Q: What does r2SCAN ΔSCF on r2SCAN+rVV10 geometries give for an F atom (bonded to Cl; accepting an H bond from N; one of 3 alike) of intact adsorbed ClF3 on (0001) surface of β-Si3N4 with NH2 and NH coverages of 6.0 and 6.0 nm⁻² (coverage 0.67 per nm²) (remark: not checked against measurements; at best metastable, as a reacted form is lower)?
A: The initial-state part of the F 1s shift (relative to F bonded to Cl in gaseous ClF3, 1.61 Å from its heavy neighbour) is -4.62 eV.

Q: What does HSE06 hybrid DFT give for tetragonal (P42/nmc) ZrO2 with Be on 3.12% of the cation sites and compensating vacancies on 1.56% of the O sites (stress-free, one quasi-random Zr31BeO63 cell) (remark: not checked against measurements; the tetragonal cell is distorted, and is tetragonal only on average)?
A: The calculated band-gap energy (counting any defect levels) is 5.57 eV.